Calculated properties

At the r²SCAN level, ordered TiGe0.125Si0.875 (P-1, triclinic) shows a mean atomic volume of 14.9 Å³/atom.

At the r²SCAN level, Zn4Au8Sc (I4/mmm, tetragonal) shows a mean atomic volume of 17.2 Å³/atom.